Formula & Space group & Case & Method & Remark & Result \\
\hline
adsorbate-free cubic-phase TaN(100) with structural distortion & - & surface Ta atom (bonded to 5 N, and to Cl and Zr of the adsorbate; 0.5 Å below the adsorbate-free surface's top heavy atom; one of 2 alike) beside intact adsorbed ZrCl4, adsorption density 0.65 nm⁻² & r2SCAN on r2SCAN+rVV10 geometries & the thin slab distorts; the surface is metastable, as it has a lower form & net Bader charge of the tantalum atom in the ground state 1.76 e; q_Bader(Ta) with the core hole (hole charge included) 1.28 e \\
IrO2 & P42/mnm & Ta migration by the interstitial mechanism & DFT (r2SCAN) & a structure wasn't relaxed in its final electronic state & net atomic charge of Ta from Bader analysis, lowest-energy state 2.50 e; magnetic moment of the tantalum atom in the minimum-energy configuration 0 Bohr magnetons; ground-state relaxation volume 14.7 Å3; closest Ta-O contact in the lowest-energy structure 2.04 Å; closest Ta-Ir contact in the lowest-energy structure 2.50 Å \\
Ta on W's site in amorphous W64B20N16 & - & mean over sites & DFT (r2SCAN) & a learned potential made the glass & Bader effective charge of Ta, positive for electron loss 1.30 e; volume of the Bader basin of Ta 12.6 Å3; magnetic moment of Ta 0 Bohr magnetons; dNN of Ta 2.11 Å \\